Q: What does rev-vdW-DF2 give for B2 CoFe (Pm-3m, cubic) (under biaxial strain of -2.4% in the (110) plane)?
A: The density of states within about 0.2 eV of the Fermi level is 0.882 states/eV per atom, the mean Fermi velocity is 3.348 10⁵ m/s, the spin polarisation near the Fermi level is -65.07 %, the largest spin moment on one atom is 2.663 μB, the energy relative to the unstrained cell is 17.62 meV/atom and the mean in-plane stress, positive in tension is -10.77 GPa.
Experiment gives unstrained Fe0.5Co0.5 (B2, Pm-3m) an ordered moment of 3 μB (for Fe, ordered alloy, approximate value, polarised neutron diffraction).

Q: What does WC give for Pt2IrGe (Fmmm)?
A: The density of states within about 0.2 eV of the Fermi level is 0.668 states/eV per atom.

Q: What does LDA (VWN) give for the mercury gallium bromide HgGaBr (P3m1, trigonal) (lattice parameters set to HgGaCl values)?
A: The density of states within about 0.2 eV of the Fermi level is 0.035 states/eV per atom.

Task: estimate the vdW-DF-cx result for Ca2Rh3Pd (R-3m).
Answer: density of states within about 0.2 eV of the Fermi level 0.898 states/eV per atom

Q: What does WC give for ScO2 (P-1) (+2% uniaxial strain along [001])?
A: The density of states within about 0.2 eV of the Fermi level is 0.315 states/eV per atom.

Task: estimate the DFT-PBEsol result for ordered Hf0.5Ti0.5B2 (P6/mmm, hexagonal).
Answer: density of states within about 0.2 eV of the Fermi level 0.134 states/eV per atom, Drude plasma energy (mean over directions) 4.087 eV, Drude plasma energy (in the basal plane) 4.310 eV, Drude plasma energy (along c) 3.599 eV, resistivity times mean free path, ρλ (mean over directions) 21.95 10⁻¹⁶ Ω m² and resistivity times mean free path, ρλ (in the basal plane) 19.19 10⁻¹⁶ Ω m²

Task: estimate the GFN1-xTB (tight binding) result for Ti2Se3 (R-3c) (+1% biaxial strain in the (0001) plane).
Answer: density of states within about 0.2 eV of the Fermi level 4.019 states/eV per atom, energy relative to the unstrained cell 1.296 meV/atom and mean in-plane stress, positive in tension 1.046 GPa

Q: What does HSEsol give for the titanium copper germanide Ti2CuGe (P4/mmm, tetragonal)?
A: The density of states within about 0.2 eV of the Fermi level is 0.676 states/eV per atom and the mean Fermi velocity is 3.423 10⁵ m/s.

Q: What does DFT-PBEsol give for the niobium aluminum carbide Nb2AlC (R-3m, rhombohedral)?
A: The density of states within about 0.2 eV of the Fermi level is 0.537 states/eV per atom and the mean Fermi velocity is 4.165 10⁵ m/s.

Task: estimate the MS0 result for Ta2Co (I4/mcm) (+1% biaxial strain in the (110) plane) (remark: doubtful: the average over energy may be far from the value at the Fermi level itself, and can even change the other way).
Answer: density of states within about 0.2 eV of the Fermi level 0.871 states/eV per atom

Task: estimate the DFT-PBEsol result for δ-Pd2Al3 (P-3m1) (+2% biaxial strain in the (11-20) plane).
Answer: density of states within about 0.2 eV of the Fermi level 0.239 states/eV per atom and mean in-plane stress, positive in tension 4.659 GPa

Task: estimate the DFT-PBEsol result for NbZr3 intermetallic (Pmm2, orthorhombic).
Answer: density of states within about 0.2 eV of the Fermi level 1.177 states/eV per atom, mean Fermi velocity 3.450 10⁵ m/s, Drude plasma energy (mean over directions) 4.861 eV and resistivity times mean free path, ρλ (mean over directions) 9.513 10⁻¹⁶ Ω m²

Q: What does DFT-HSE06 give for Ca4Cu3AuGa2 intermetallic (Cm, monoclinic)?
A: The density of states within about 0.2 eV of the Fermi level is 0.352 states/eV per atom.

Q: What does DFT-PBEsol give for WPt3In2 (P4/mmm)?
A: The density of states within about 0.2 eV of the Fermi level is 0.570 states/eV per atom, the shear modulus (Hill average) is 46.66 GPa, the Young's modulus (Hill average) is 129.7 GPa, the elastic constant C11 is 260.8 GPa, the elastic constant C12 is 164.2 GPa and the elastic constant C13 is 163.3 GPa.

Q: What does DFT (LDA) give for TaMo5 intermetallic (Cmmm, orthorhombic)?
A: The density of states within about 0.2 eV of the Fermi level is 0.516 states/eV per atom.

Q: What does MN15-L give for the titanium oxide TiO (P-62m, hexagonal) (under biaxial strain of +1.5% in the (0001) plane)?
A: The density of states within about 0.2 eV of the Fermi level is 0.099 states/eV per atom.

Task: estimate the DFT-PBEsol result for Ti2CuAl intermetallic (P4/mmm, tetragonal).
Answer: density of states within about 0.2 eV of the Fermi level 1.146 states/eV per atom, mean Fermi velocity 3.040 10⁵ m/s, Drude plasma energy (mean over directions) 4.912 eV, Drude plasma energy (in the basal plane) 5.495 eV, Drude plasma energy (along c) 3.462 eV and resistivity times mean free path, ρλ (mean over directions) 7.571 10⁻¹⁶ Ω m²

Task: estimate the rev-vdW-DF2 result for IrAg2CuAl4 intermetallic (P3m1, trigonal) (-1.6% uniaxial strain parallel to [11-20]).
Answer: density of states within about 0.2 eV of the Fermi level 0.230 states/eV per atom

Task: estimate the DFT-r2SCAN result for B8 AlAs ((0001) plane strained biaxially by +2.4%, remaining dimensions unchanged).
Answer: density of states within about 0.2 eV of the Fermi level 0.137 states/eV per atom, energy relative to the unstrained cell 13.33 meV/atom and mean in-plane stress, positive in tension 4.736 GPa

Task: estimate the WC result for BaSc2Ag3 intermetallic (P4/mmm, tetragonal) (lattice parameters set to BaY2Ag3 values).
Answer: density of states within about 0.2 eV of the Fermi level 0.928 states/eV per atom

Task: estimate the DFT (LDA) result for Ta3VW4 intermetallic (P4/mmm, tetragonal).
Answer: density of states within about 0.2 eV of the Fermi level 0.688 states/eV per atom

Q: What does AM05+SOC give for Mg2In intermetallic (Pmmn, orthorhombic)?
A: The density of states within about 0.2 eV of the Fermi level is 0.369 states/eV per atom.

Q: What does DFT-HSE06 give for MnFe2 intermetallic (Cmcm, orthorhombic)?
A: The density of states within about 0.2 eV of the Fermi level is 0.734 states/eV per atom, the shear modulus (Hill average) is 193.2 GPa, the Young's modulus (Hill average) is 489.1 GPa, the Poisson's ratio (Hill average) is 0.266, the longitudinal speed of sound in a polycrystal is 7.997 km/s and the transverse speed of sound in a polycrystal is 4.518 km/s.

Task: estimate the LDA+SOC result for ZnSiAs2 (R3m, rhombohedral).
Answer: density of states within about 0.2 eV of the Fermi level 0.152 states/eV per atom and mean Fermi velocity 4.298 10⁵ m/s

Task: estimate the LDA+SOC result for AuMnS2 (R-3m) (on the lattice of AuCoS2).
Answer: density of states within about 0.2 eV of the Fermi level 0.316 states/eV per atom, largest spin moment on one atom 1.894 μB and largest orbital moment on one atom, in size 0.021 μB

Task: estimate the DFT-r2SCAN result for Mg2PbGeBi4 (I-4, tetragonal).
Answer: density of states within about 0.2 eV of the Fermi level 0.052 states/eV per atom

Task: estimate the DFT-PBEsol result for NbRuIrCo intermetallic (Pmmm, orthorhombic).
Answer: density of states within about 0.2 eV of the Fermi level 0.831 states/eV per atom, mean Fermi velocity 4.123 10⁵ m/s, shear modulus (Hill average) 162.1 GPa, Young's modulus (Hill average) 411.9 GPa, Drude plasma energy (mean over directions) 5.748 eV and resistivity times mean free path, ρλ (mean over directions) 7.240 10⁻¹⁶ Ω m²

Q: What does DFT (LDA) give for MnAu5 intermetallic (Cmmm, orthorhombic)?
A: The density of states within about 0.2 eV of the Fermi level is 0.423 states/eV per atom, the spin polarisation near the Fermi level is -26.08 % and the largest spin moment on one atom is 3.909 μB.

Task: estimate the DFT-PBEsol result for SrAg2GaZn (Imm2).
Answer: density of states within about 0.2 eV of the Fermi level 0.469 states/eV per atom, shear modulus (Hill average) 9.42 GPa, Young's modulus (Hill average) 26.90 GPa, Drude plasma energy (mean over directions) 5.283 eV, resistivity times mean free path, ρλ (mean over directions) 13.12 10⁻¹⁶ Ω m² and Poisson's ratio (Hill average) 0.428

Q: What does DFT-r2SCAN give for Al5P3Bi2 (R3m)?
A: The density of states within about 0.2 eV of the Fermi level is 0.066 states/eV per atom.

Task: estimate the DFT-r2SCAN result for SnCd3SSe3 (R3m, rhombohedral) (lattice parameters set to SnGe3SSe3 values) (remark: doubtful: it relaxed to a cell whose proportions differ from the given one's by over 8%).
Answer: density of states within about 0.2 eV of the Fermi level 0.097 states/eV per atom

Q: What does DFT-HSE06 give for MnPd2In intermetallic (Fm-3m, cubic) (under biaxial strain of +0.75% in the (001) plane)?
A: The density of states within about 0.2 eV of the Fermi level is 0.338 states/eV per atom, the spin polarisation near the Fermi level is -12.76 %, the largest spin moment on one atom is 4.532 μB, the energy relative to the unstrained cell is -0.077 meV/atom and the mean in-plane stress, positive in tension is 0.310 GPa.
In the lab, unstrained MnPd2In (cubic, Fm-3m) shows an ordered moment of 4.3 μB (for Mn, 4.2 K).